Calculated properties

Ga4N3P in P3m1, Si substituting for P, 1 in 4 | PBE | energy of substitution 1.1 eV
Ga4AsN3 in P-43m, Ge substituting for Ga, 1 in 16 | PBEsol | energy of substitution 0.5 eV
Pd4GeSi3 in R3, arsenic atom occupying a germanium lattice site, 1 in 4 | PBE | energy of substitution 0.3 eV
HfTaNb2C4 in P4/mmm, Sn substituting for Ta, 1 in 4 | PBE (remark: doubtful: it includes the strain energy of another functional's geometry) | energy of substitution 5.4 eV